Crystal	Symmetry	Case	Functional	Remark	ΔE_sub [eV]
D019 Ti₃In	-	Pt at the In position (PtIn), 1 in 6	DFT (PBEsol)	-	-0.62
MgPd₅	R32, No. 155	Ni at the Pd position (NiPd) (next to 2 Mg and 10 Pd), 1 in 20	DFT (PBEsol)	-	0.45
SrScP	P4/nmm, No. 129	S at the P position (SP), 1 in 8	r2SCAN meta-GGA	-	-0.67
HfCu2Al	P63/mmc	Si substituting for Al, 1 in 8	optB88-vdW	doubtful: it includes the strain energy of another functional's geometry	0.28
rhombohedral B₁₃C₂	-	O at the B position (OB) (next to 5 B and 1 C), 1 in 52	HSE06 hybrid DFT	-	-0.49
Ni6SiSb	P4/mmm	Sn substituting for Si, 1 in 4	r2SCAN meta-GGA	-	1.30
monoclinic ZnWO₄	-	Si at the Zn position (SiZn), 1 in 4	r2SCAN meta-GGA	-	0.45
Ba₃Cr₂O₈	R-3m, No. 166	W at the Cr position (WCr), 1 in 4	vdW-DF2	doubtful: it includes the strain energy of another functional's geometry	-0.69
tetragonal PbTiO₃	P4mm, No. 99	Ru at the Ti position (RuTi), 1 in 8	HSE06 hybrid DFT	doubtful: it includes the strain energy of another functional's geometry	7.34
CrRh₃	Pm-3m, No. 221	Fe at the Cr position (FeCr), 1 in 8	HSE06 hybrid DFT	doubtful	0.11
Si6CSn4Ge	P1	Sb substituting for Sn (site 2 of 4), 1 in 12	DFT (PBEsol)	-	0.43
RhTe₆Br₃	R-3c, No. 167	I at the Br position (IBr), 1 in 12	rVV10	-	0.26